Computed values

MoWSTe3 [Cm], substitutional antimony on the tellurium site (Sb(Te)) (site 1 of 3), 1-in-12 replacement / PET-OMat-S (machine-learned potential) (remark: doubtful: it includes the strain energy of another functional's geometry) / ΔE_sub 0.9 eV
CdPb3SSe3 [P1], substitutional silver on the cadmium site (Ag(Cd)), 1-in-4 replacement / rev-vdW-DF2 (remark: doubtful: it includes the strain energy of another functional's geometry) / ΔE_sub 1.4 eV
Ag6La2Ca [P6/mmm], substitutional zirconium on the lanthanum site (Zr(La)), 1-in-6 replacement / hybrid DFT (HSE06) / ΔE_sub 1.5 eV
Ag5Pt3 [R-3m], substitutional gold on the silver site (Au(Ag)) (site 1 of 3), 1-in-20 replacement / hybrid DFT (HSE06) / ΔE_sub 0.0 eV
B20 NiSi [P2_13], substitutional zinc on the silicon site (Zn(Si)), 1-in-16 replacement / r2SCAN+rVV10 / ΔE_sub -0.9 eV
Al5InSrBa4 [P-6m2], substitutional yttrium on the barium site (Y(Ba)) (14-fold site), 1-in-12 replacement / PET-OMAD-S (machine-learned potential) / ΔE_sub -0.3 eV
TaS2 [R-3m], substitutional vanadium on the tantalum site, 1-in-8 replacement / rVV10 (remark: doubtful) / ΔE_sub 0.3 eV
rhombohedral MoB2, substitutional sulfur on the boron site (S(B)) (site 2 of 2), 1-in-16 replacement / PET-MAD-S 1.6 (machine-learned potential) / ΔE_sub 5.0 eV
Bi2Ag3Rb2Cs [R-3m], substitutional mercury on the silver site (Hg(Ag)), 1-in-12 replacement / SevenNet-l3i5+D3(BJ) (machine-learned potential) / ΔE_sub -0.3 eV
ZnSc4 [I4/mmm], substitutional cadmium on the zinc site (Cd(Zn)), 1-in-5 replacement / MACE-MPA-0 (machine-learned potential) / ΔE_sub 0.3 eV
L12 TiPt3 [Pm-3m], As substituting for Pt, 1 in 24 / MACE-MPA-0 (machine-learned potential) / ΔE_sub 1.7 eV
ordered Sn0.3Ge0.1Si0.6 [Cm], substitutional gallium on the tin site (Ga(Sn)) (site 1 of 3), 1-in-9 replacement / PET-OMAD-S (machine-learned potential) / ΔE_sub -0.2 eV
Ni2MnSc2 [C2/m], substitutional platinum on the nickel site (Pt(Ni)), 1-in-12 replacement / DFT (r2SCAN) / ΔE_sub -1.6 eV
CrSbSe3 [Pnma], substitutional nickel on the chromium site (Ni(Cr)), 1-in-8 replacement / DFT (LDA) (remark: doubtful: it includes the strain energy of another functional's geometry) / ΔE_sub 1.1 eV
Cu2Ba3Rb2Sb2S10 [P-1], substitutional arsenic on the sulfur site (As(S)) (next to 1 Sb), 1-in-20 replacement / r2SCAN+D4 (remark: doubtful: it includes the strain energy of another functional's geometry) / ΔE_sub 2.7 eV
Ti3Se4 [P6_3/m], substitutional rhenium on the titanium site (Re(Ti)), 1-in-12 replacement / PET-MAD-S 1.6 (machine-learned potential) / ΔE_sub 3.3 eV